Calculated properties

CuAg3Zn2Si2S8 (P1, no. 1), +2% uniaxial strain along [010], other dimensions held by DFT-PBEsol => directionally averaged hole effective mass (harmonic mean) 0.745 mₑ, strain energy per atom 2.467 meV atom⁻¹, uniaxial stress (tension positive) 2.127 GPa
HfAuGeSi (P4/nmm, no. 129) by MACE-MPA-0 (machine-learned potential) => ΔH_f -0.35 eV atom⁻¹
PdAgSn (P4mm, no. 99), at 4 GPa by DFT-r2SCAN => lattice constant a 3.381 Å, c-axis length 9.270 Å, ρ_calc 10.44 g/cc, mean NN distance 2.792 Å, mean radius of the first coordination shell around the silver site 2.945 Å
C20H8Br2Mn2O8S2 (P-1) by r2SCAN+rVV10 => G_H 5.90 GPa, Young's modulus E in the Hill approximation 15.37 GPa, Hill-averaged Poisson ratio 0.303
C5H4N2O2 (P21/m), -3% uniaxial strain along [010] by DFT (LDA) => theoretical minimum direct band gap 2.660 eV
CoIn2 (P6222, no. 180), at 7.5 GPa by r2SCAN+SOC => near-Fermi-level density of states (DOS, window half-width ≈ 0.4 eV) 0.785 states/eV per atom
Ba2MoWO6 (Fm-3m, no. 225) by MS-PBEl => net magnetic moment μ 0.20 Bohr magnetons per atom
WMo2 (P-1, no. 2), at 10 GPa by WC => near-Fermi-level density of states (DOS, window half-width ≈ 0.2 eV) 0.569 states/eV per atom
Ca3Sn2GeF18 (R32, no. 155) by PET-MAD-S 1.6 (machine-learned potential) => elastic constant C44 41.10 GPa, Hill-averaged Poisson ratio 0.276, longitudinal wave velocity of the polycrystalline aggregate 4.218 km/s, polycrystalline transverse sound velocity 2.345 km/s, Debye temperature Θ_D from the average sound velocity 318.1 K
TiNiAl4 (F222) by r2SCAN+rVV10 => near-Fermi-level density of states (DOS, window half-width ≈ 0.2 eV) 0.718 states/eV per atom
MgZrCu4 (F-43m) by DFT-r2SCAN => cell volume per atom 14.3 Å³/atom
Ti8Pb (I4/mmm, no. 139) by PET-MAD-S 1.6 (machine-learned potential) => ΔH_f -0.06 eV atom⁻¹
Al8As3Sb5 (R3m), R3m order with 12% unlike pairs by DFT-HSE06 => ΔH_f -0.38 eV atom⁻¹
Mg4CuPdGe2 (P-6m2, no. 187), +2% uniaxial strain along [1-100] by WC => theoretical band-gap energy 0.00 eV
CaHfPb2O6 (F-43m, no. 216) by OFR2 => cell volume per atom 14.2 Å³/atom
ScNiC2 (Amm2, no. 38) by DFT-PBEsol => compression modulus 186 GPa